{"formula": "Na4SSe", "sg": "P4/mmm", "case": "(001) biaxial strain, ε = +1%", "xc": "r²SCAN+D3(BJ)", "min. optical phonon freq. at Γ (imag. as negative) [1/cm]": 123.9}
{"formula": "Ru2CoNi", "sg": "P4/mmm", "xc": "PET-OMat-S (machine-learned potential)", "min. optical phonon freq. at Γ (imag. as negative) [1/cm]": 152.3}
{"formula": "Zn2SSe", "sg": "P3m1", "case": "2 GPa", "xc": "Stillinger-Weber (force field)", "min. optical phonon freq. at Γ (imag. as negative) [1/cm]": 58.71}
{"formula": "cubic perovskite SrHfO3", "xc": "PET-MAD-S 1.6 (machine-learned potential)", "min. optical phonon freq. at Γ (imag. as negative) [1/cm]": -25.57}
{"formula": "CaSrTi2O6", "sg": "P4/mmm", "xc": "DFT-PBEsol", "min. optical phonon freq. at Γ (imag. as negative) [1/cm]": -132.2}
{"formula": "YSc3Al2N6", "sg": "Pmm2", "xc": "PET-MAD-S 1.6+D3(BJ) (machine-learned potential)", "min. optical phonon freq. at Γ (imag. as negative) [1/cm]": -182.0}
{"formula": "TaSi3C2Ge2", "sg": "Cmm2", "xc": "PET-MAD-S 1.6 (machine-learned potential)", "min. optical phonon freq. at Γ (imag. as negative) [1/cm]": -69.00}
{"formula": "In2GaAlO4", "sg": "P-3m1", "xc": "DFT-PBEsol", "min. optical phonon freq. at Γ (imag. as negative) [1/cm]": 43.69}
{"formula": "HfSSe", "case": "sheet, +3.2% uniaxial strain along a shortest lattice vector, other dimensions held", "xc": "MACE-MPA-0 (machine-learned potential)", "min. optical phonon freq. at Γ (imag. as negative) [1/cm]": 106.0}
{"formula": "MgZnO2", "sg": "P3m1", "case": "uniaxial strain ε = +1.2% along [0001]", "xc": "DFT-PBE", "min. optical phonon freq. at Γ (imag. as negative) [1/cm]": 128.0, "mean high-frequency relative permittivity": 3.769}
{"formula": "Zn2SeTe", "sg": "P3m1", "xc": "PBE+D3", "min. optical phonon freq. at Γ (imag. as negative) [1/cm]": 38.32}
{"formula": "Pb3Si3N8", "sg": "Pm", "xc": "MACE-MPA-0+D3(BJ) (machine-learned potential)", "min. optical phonon freq. at Γ (imag. as negative) [1/cm]": 34.58}
{"formula": "2H-Au", "xc": "DFT (r2SCAN)", "min. optical phonon freq. at Γ (imag. as negative) [1/cm]": 34.35}
{"formula": "LiC6", "sg": "P6/mmm", "case": "(0001) biaxial strain, ε∥ = +3%, ε⊥ = 0", "xc": "DFT-PBEsol", "min. optical phonon freq. at Γ (imag. as negative) [1/cm]": 229.4}
{"formula": "Pd2Au3Ag2Si3", "sg": "P2/m", "xc": "PET-OMat-S (machine-learned potential)", "min. optical phonon freq. at Γ (imag. as negative) [1/cm]": 35.74}
{"formula": "RuIr2TaO8", "sg": "Cmm2", "xc": "PET-OMat-S (machine-learned potential)", "min. optical phonon freq. at Γ (imag. as negative) [1/cm]": 112.7}
{"formula": "Ta2MnFe", "sg": "P4/mmm", "xc": "PET-OMat-S (machine-learned potential)", "min. optical phonon freq. at Γ (imag. as negative) [1/cm]": 93.06}
{"formula": "Ta2NbBiO10", "sg": "Pm", "xc": "PET-OMAD-S (machine-learned potential)", "min. optical phonon freq. at Γ (imag. as negative) [1/cm]": -41.78}
{"formula": "SnZnS2", "sg": "P-6m2", "xc": "DFT (LDA)", "min. optical phonon freq. at Γ (imag. as negative) [1/cm]": -34.79}
{"formula": "α-Ti", "case": "(0001) biaxial strain, ε = +1.6%", "xc": "DFT-PBEsol", "min. optical phonon freq. at Γ (imag. as negative) [1/cm]": 132.5}
{"formula": "rhombohedral Bi2Se3", "sg": "R-3m", "case": "6 GPa", "xc": "optB88-vdW", "min. optical phonon freq. at Γ (imag. as negative) [1/cm]": 51.62}
{"formula": "Rb2CaH4", "sg": "I4/mmm", "xc": "DFT (r2SCAN)", "min. optical phonon freq. at Γ (imag. as negative) [1/cm]": 59.16}
{"formula": "In2AsP", "sg": "P-4m2", "case": "(001) biaxial strain, ε∥ = +2.4%, ε⊥ = 0", "xc": "DFT (r2SCAN)", "min. optical phonon freq. at Γ (imag. as negative) [1/cm]": 64.80}
{"formula": "SnC7", "sg": "Cm", "xc": "PET-OMat-S (machine-learned potential)", "min. optical phonon freq. at Γ (imag. as negative) [1/cm]": 21.79}